{"compound": "amorphous In-Ga-Zn oxide (In:Ga:Zn = 1:3:2)", "system": "O atom (bonded to 1 In, 1 Ga and 3 Zn; 3.44 Å from the defect) at interstitial H (charge +1; as a hydroxyl; nearest metals Ga at 2.4 Å, Zn at 2.6 Å, In at 2.6 Å, Ga at 2.7 Å and Zn at 2.9 Å)", "method": "HSE06 on r2SCAN geometries", "remark": "such values missed their lab check; a learned potential made the glass", "NQCC C_Q for ¹⁷O [MHz]": 1.87}
{"compound": "amorphous Y2Si2O7", "system": "reaction Y-O + H2O → Y-OH + H-O of one molecule with one Y-O bond, at one 2.37 Å bond picked as typical, with the attacked Y bonded to 7 O, and the leaving O to 1 Si and 2 Y at angles of 87° and 129° to the bond, in the product", "method": "r2SCAN+rVV10", "remark": "a learned potential made the glass; other bonds change too; the attacked bond doesn't fully break", "distance between the attacked Y and the leaving O [Å]": 2.63, "r(Y_attacked–O_molecule) [Å]": 2.43, "separation between the incoming molecule's O and the transferred H [Å]": 2.73, "O···H distance (leaving atom to transferred atom) [Å]": 0.98}
{"compound": "Mo(110)-(2×1) with 0.5 ML of O in threefold hollow sites", "system": "N atom (bonded to 2 C and Zr, and to Mo of the surface; one of 3 alike) of intact adsorbed ZrCp(NMe2)3, coverage 0.89 per nm²", "method": "r2SCAN ΔSCF on r2SCAN+rVV10 geometries", "remark": "its lab check passed, but had no case like this; at best metastable, as a reacted form is lower", "N 1s binding energy (referenced to the Fermi level, calibrated to one measured line) [eV]": 397.89}
{"compound": "gaseous CoMe(CO)2⁺", "system": "doublet, cation of: dicarbonyl(methyl)cobalt", "method": "ωB97X-D3(BJ)", "remark": "a ground state's spin is unsure", "min. Hirshfeld spin pop., single carbonyl ligand": -0.03, "maximum net Hirshfeld spin population (α − β) on one metal-bound CO": 0.00}
{"compound": "c-silicon", "system": "Cd(Si) center, in its lowest form at each charge", "method": "DD-r2SCAN", "remark": "the spin is unsure", "relaxation volume in charge state +1 with the Fermi level at the valence band maximum [Å^3]": 11.0, "relaxation volume ΔV_rel of the +1 charge state, Fermi energy at the conduction band edge [Å^3]": 8.3, "gradient of formation energy against tensile biaxial strain, (001) plane, charge +1, p-type limit (EF at VBM) [meV/%]": -86, "strain coefficient of the formation energy for uniaxial stress along [110], tension positive, charge state q = +1, EF = VBM [meV/%]": -40}
{"compound": "BC on Ir(111)", "method": "rev-vdW-DF2", "closest B(ads)–Ir(surf) contact [Å]": 2.05, "closest C(ads)–Ir(surf) contact [Å]": 1.97, "length of the B–C bond in the adsorbed state [Å]": 1.53}
{"compound": "gas-phase reaction Mo(C6H6)(CO)3 → Mo(C6H6)(CO)2 + CO", "method": "r2SCAN-D4//PBE0-D3(BJ)", "remark": "this method missed its lab check", "BDE at 298 K [kJ mol⁻¹]": 241.8}
{"compound": "an O vacancy with added 2 F near the interface of amorphous SiO2 on amorphous InGaZnO4", "system": "6.4 Å into the amorphous InGaZnO4 from interface 1", "method": "hybrid DFT (HSE06)", "remark": "one site in one model", "net spin magnetic moment in charge state 0 [μ_B]": 0.00}
{"compound": "amorphous SiO2 terminated with free OH groups at 1.4 per nm²", "system": "etch step (*O)3Si(OH) + HF(g) → (*O)2SiF(OH) + *OH (HF breaking the Si-O back bond, with a neighbouring group of the surface as the proton's relay), at the Si that starts bonded to O at 1.62, O at 1.63, O at 1.65 and O at 1.66 Å, whose 1.63 Å bond breaks, 1.45 nm² cell", "method": "r2SCAN+rVV10", "remark": "one patch of a glass that a learned potential made; one site of one small amorphous model; other bonds change too; the surface is metastable, as it has a lower form; charges from the smooth valence density", "q_Bader summed over the atoms from the gas (adsorbed product state) [e]": -0.18}
{"compound": "F on O's site in amorphous InGaZnO4", "system": "at an O site originally bonded to Zn at 1.91 Å, In at 2.16 Å, In at 2.16 Å, In at 2.29 Å, Fermi level at the conduction band minimum, against ½F2 and ½O2", "method": "HISS", "remark": "a learned potential made the glass; not checked against measurements; one site in one model", "E_f (q = +1) [eV]": -0.39}
{"compound": "wurtzite indium nitride", "space_group": "P63mc", "system": "Sn(In) center, charge +1", "method": "hybrid DFT (HSE06)", "smallest eigenvalue of the on-site force-constant matrix of Sn [eV/Å²]": 20.6, "middle eigenvalue of the on-site force-constant matrix of Sn [eV/Å²]": 21.5, "Sn self-force constant along the stiffest principal axis [eV/Å²]": 21.5}
{"compound": "gas-phase ion-pair process e⁻ + Pd(PF3)2 → Pd(PF3)⁺ + PF3⁻ + e⁻", "method": "ωB97M-V//ωB97X-D3(BJ)", "remark": "not checked against measurements", "Eth (thermochemical, 0 K) [eV]": 9.93}
{"compound": "W in place of one Nb atom in the top plane of the Nb(110) surface", "method": "BEEF-vdW on rescaled rev-vdW-DF2 geometries", "remark": "the same calculation in rev-vdW-DF2 missed its lab check on pure metals", "W_Nb defect formation energy with chemical potentials from solid W and solid Nb [eV]": 0.44, "seg. energy (ref. like site at depth 4.6 Å, negative favors this site) [eV]": 0.54}
{"compound": "polar orthorhombic (Pca21) ZrO2 with Y on 3.12% of the cation sites and Ta on 3.12% of the cation sites", "system": "stress-free, one quasi-random Zr30YTaO64 cell, single domain, axis 1 the long one and 3 along the polarization as counted from fluorite", "method": "DFT (r2SCAN)", "remark": "not checked against measurements", "elastic tensor component C11 [GPa]": 344, "elastic tensor component C22 [GPa]": 384, "elastic tensor component C33 [GPa]": 375, "elastic tensor component C23 [GPa]": 125, "elastic tensor component C13 [GPa]": 100, "elastic tensor component C12 [GPa]": 132}
{"compound": "amorphous In-Ga-Zn oxide (In:Ga:Zn = 1:1:4)", "system": "O atom (neighbours Zn at 1.95 Å (which has 4 O), In at 2.11 Å (5 O), In at 2.18 Å (5 O), Zn at 2.21 Å (5 O); 2.82 Å from the defect) at an O vacancy (charge +2; the missing O was bonded to 1 In and 3 Zn; nearest metals Zn at 2.4 Å, Zn at 2.4 Å, Zn at 2.4 Å, In at 2.6 Å and Zn at 3.1 Å), 1 eV broadening, energy scale calibrated to ZnO's measured peak", "method": "r2SCAN with a full core hole", "remark": "such values missed their lab check; a learned potential made the glass; includes a lasting rearrangement of the glass", "E_onset (O K-edge, σ = 0.25 Mb) [eV]": 531.28, "E_centroid (O K-edge XAS, 528–548 eV) [eV]": 538.30, "O K-edge NEXAFS peak position (1st of 4) [eV]": 532.7, "O K-edge absorption peak energy (2nd of 4 peaks) [eV]": 537.6, "energy of the 3rd of 4 absorption maxima at the oxygen K edge [eV]": 540.1, "O K-edge NEXAFS peak position (4th of 4) [eV]": 544.3}
{"compound": "acid dissociation [Co(NH3)2(H2O)4]²⁺ ⇌ [Co(NH3)2(OH)(H2O)3]⁺ + H⁺ in water", "method": "PBE0-D3(BJ)/SMD//B3LYP-D4 with no outer waters and a literature proton hydration energy", "remark": "the same calculation in ωB97M-V/SMD missed its lab check; the method's mean absolute error on like measurements is 4.1 log units", "ionisation constant pKa at 25 °C": 12.3}
{"compound": "OH-terminated amorphous HfO2 (6.7 OH nm⁻²)", "system": "H2 adsorbed on a full inhibitor layer of butylphosphonic acid (bound by BuPO3H2 + OH* → PC4H10O3* + H2O; 3.3 per nm²), 1.19 nm² cell, gas at 10 Pa", "method": "transition-state theory on HSE06-D3(BJ)//r2SCAN+rVV10", "remark": "r2SCAN+rVV10 missed its lab check on layers' densities and losses; one patch of a glass that a learned potential made", "base-10 logarithm of the equilibrium fractional coverage of the intact adsorbate at 250 °C, without reactions": -6.5}
{"compound": "a free-standing (011) film of 8 cation layers cut from monoclinic (P21/c) ZrO2", "system": "with 3 HCl taken up on each face per 38 Å² cell", "method": "one-shot HSE06 on r2SCAN+rVV10 orbitals and geometries", "remark": "not checked against measurements; sensitive to the arrangement of H; the k-mesh can miss a band edge", "bulk-referenced electron affinity (average of the two surfaces) [eV]": 3.44}
{"compound": "slab of AlN(10-10) with one OH adsorbed at each top-layer Al site and one H at each top-layer N site", "system": "etch step *Al + *OH + HCl(g) → *Al-Cl + H2O(g) (HCl turning OH into H2O), 0.93 nm² cell", "method": "r2SCAN+rVV10", "remark": "the saddle covers only a later part of the step; the surface is metastable, as it has a lower form", "Al-Cl distance at the transition state (a bond that the reaction forms) [Å]": 2.32, "O-H distance at the transition state (a bond that the reaction forms) [Å]": 0.97, "scissile Cl–H bond length in the transition structure [Å]": 2.22, "scissile O–Al bond length in the transition structure [Å]": 2.53}
{"compound": "HF2⁻-induced splitting of Si(OSiH3)2F-OSiH3 (SiO2 model cluster) at its Si–O bond under aqueous conditions", "system": "3 further explicit waters, etchant at 1 mol/L, associative path", "method": "r2SCAN-D4/SMD//B3LYP-D4", "remark": "this method missed its lab check", "Gibbs free energy of the reactant complex relative to the separated reactants at 25 °C [kJ mol⁻¹]": 18.6, "activation free energy from the separated reactants to the first transition state (Si–F bond formation) at 25 °C [kJ mol⁻¹]": 33.1, "ΔG(INT1, adduct) at 25 °C relative to separated reactants [kJ mol⁻¹]": 10.9, "free energy of the second transition state (Si-F bond formation with 3 hydrogen transfers) with respect to the isolated reactants at 25 °C [kJ mol⁻¹]": 38.7, "Gibbs free energy of the second intermediate (adduct) relative to the separated reactants at 25 °C [kJ mol⁻¹]": 15.3, "TS3 free energy vs. free reactants (Si-O bond rupture, 25 °C) [kJ mol⁻¹]": 19.8}
{"compound": "an isolated pair of neutral Hf and Pb atoms", "system": "lowest electronic state found, head-on collision, by centre-of-mass energy", "method": "scalar-relativistic r2SCAN", "remark": "not checked against measurements", "distance of closest approach at 300 eV [Å]": 1.025, "distance of closest approach at 1000 eV [Å]": 0.780, "distance of closest approach at 3000 eV [Å]": 0.589}
{"compound": "clean NiAl(110)", "system": "C atom (bonded to 3 H and N; C-N 1.48 Å; one of 5 alike) of intact adsorbed Al(NMe2)3, coverage 1.08 per nm²", "method": "PBEsol ΔSCF on r2SCAN+rVV10 geometries", "remark": "its lab check passed, but had no case like this", "C 1s binding energy (referenced to the Fermi level, calibrated to one measured line) [eV]": 285.35}
{"compound": "a 4-atom W cluster on bare θ-TaN(0001), ending in Ta", "system": "lowest form found, unreacted with the surface", "method": "r2SCAN+rVV10", "remark": "this method missed its lab check; the program warned about an electronic state; the slab's magnetism may be an artefact", "per-atom dissociation energy of the supported cluster into isolated adatoms [eV]": 0.69, "ΔE for detaching one adatom to infinite separation on the surface [eV]": 1.27, "E_form per atom (vs. bulk metal) [eV]": 1.18, "Eb/n relative to isolated gas-phase atoms (positive = bound) [eV]": 7.18, "fragmentation energy into adsorbed clusters of 2 and 2 atoms [eV]": 1.08}
{"compound": "a-InGaZnO (In:Ga:Zn = 4:2:3)", "system": "O atom (neighbours In at 2.19 Å (which has 5 O), In at 2.20 Å (5 O), In at 2.27 Å (5 O), In at 2.35 Å (5 O); 2.73 Å from the defect) at an O vacancy holding one H (charge +1; as H on metal; the missing O was bonded to 1 In, 1 Ga and 1 Zn; nearest metals Ga at 2.0 Å, Zn at 2.0 Å, In at 2.2 Å, In at 3.2 Å and In at 3.3 Å)", "method": "HSE06 ΔSCF on r2SCAN geometries", "remark": "not checked against measurements; a learned potential made the glass; includes a lasting rearrangement of the glass; without the cell's charged background, about 0.2 eV higher per unit of positive charge", "O 1s BE shift vs. mean O BE of the defect-free film [eV]": 0.32}
{"compound": "cubic indium oxide", "system": "V(In) center, on the In site with 6 O neighbours at a mean 2.19 Å, net spin 0 μB at charge -1 and 1 μB at charge -2, in a metastable form at charge -1", "method": "hybrid DFT (HSE06)", "remark": "one charge is never the lowest (negative U); a lower electronic state was found", "generalised configuration coordinate offset ΔQ between the -1 and -2 charge states [amu^½ Å]": 2.25, "largest single-atom relaxation between charge states -1 and -2 [Å]": 0.08}
{"compound": "near-interfacial V_O defect containing 2 added H atoms, a-Al2O3 on a-InGa3Zn2O8", "system": "2.6 Å into the amorphous InGa3Zn2O8 from interface 1", "method": "hybrid DFT (HSE06)", "remark": "one site in one model; includes a wider rearrangement of the stack; a lower structure may be missing; the passivant doesn't stay bonded at the defect; an unsure charge correction; its depth differs with its charge; not checked against measurements", "energy required to remove 2 H as free atoms, with EF at the VBM of amorphous InGa3Zn2O8 [eV]": 10.75, "EB (positive = exothermic binding) from 2 atomic H, midgap EF in a-InGa3Zn2O8 [eV]": 7.89}
{"compound": "Si(110), with one H on each top Si atom versus amorphous SiO2 with 4.1 OH per nm²", "system": "initial uptake of AsH3 with no inhibitor, precursor at 10 Pa", "method": "transition-state theory on r2SCAN+rVV10 (no better than guessing on published processes)", "remark": "this method missed its lab check on sticking probabilities; first steps on ideal surfaces, not a film's selectivity; one patch of a glass that a learned potential made; the limits are for a further step that takes 1 s or no time; the slab has a lower form; this approach missed its lab check on selectivity", "lower limit of log10 of the uptake rate on H-terminated Si(110) over that on SiO2 (400 °C)": -0.2, "lower limit of log10 of the uptake rate on H-terminated Si(110) over that on SiO2 (500 °C)": -0.2, "lower limit of log10 of the uptake rate on H-terminated Si(110) over that on SiO2 (600 °C)": -0.1, "upper limit of log10 of the uptake rate on H-terminated Si(110) over that on SiO2 (400 °C)": 3.7, "upper limit of log10 of the uptake rate on H-terminated Si(110) over that on SiO2 (500 °C)": 3.2, "upper limit of log10 of the uptake rate on H-terminated Si(110) over that on SiO2 (600 °C)": 2.9}
{"compound": "complexation reaction [Ge(OH)4] + C3H4O4 → [Ge(C3H3O4)(OH)3(H2O)] in water", "system": "ligand, in any protonation state: malonate", "method": "PBE0-D3(BJ)/SMD//B3LYP-D4 with 12 explicit outer waters", "remark": "not checked against measurements, and ωB97M-V/SMD's mean absolute error on binding constants is 1.8 log units", "log_10 K (25 °C)": -2.2}
{"compound": "aqueous equilibrium [MoO3(OH)]⁻ + C2H4O3 ⇌ [MoO2(C2H2O3)(OH)(H2O)]⁻", "system": "ligand, in any protonation state: glycolate", "method": "PBE0-D3(BJ)/SMD//B3LYP-D4 with no outer waters", "remark": "not checked against measurements, and ωB97M-V/SMD's mean absolute error on binding constants is 8.1 log units", "log_10 K (25 °C)": 0.7}
{"compound": "rutile tin dioxide", "space_group": "P42/mnm", "system": "As(i) center, in the lowest form on its migration path", "method": "DFT (r2SCAN)", "remark": "depends on the cell's size; a rival form or path lies close; not checked against measurements", "minimum principal component of the elastic dipole tensor, charge state +3, Fermi level at the valence band maximum (positive for expansion) [eV]": 15.3, "elastic dipole tensor, middle principal component, q = +3, EF at VBM, positive if the defect expands the lattice [eV]": 17.7, "highest elastic dipole principal value for the defect with charge +3, Fermi level at the top of the valence band (expansion positive) [eV]": 28.1}
{"compound": "elementary step Ru(cyclo[CH2CHCHCHCHCH])(C6H6)(ads) → Ru(C6H6)(ads) + cyclo[CH2CHCHCHCHCH](ads) on the Ru(10-15) surface", "method": "rev-vdW-DF2", "remark": "this method puts whole depositions too far uphill", "reaction energy for separately adsorbed reactants and products [eV]": -0.46}
{"compound": "decomposition of adsorbed Mo(NH2)(HI) to adsorbed Mo(NH2) and HI over the Mo/N-terminated (001) surface of β-Mo2N", "method": "RPBE//rev-vdW-DF2", "remark": "this method puts whole depositions too far uphill", "reaction energy for separately adsorbed reactants and products [eV]": 0.45}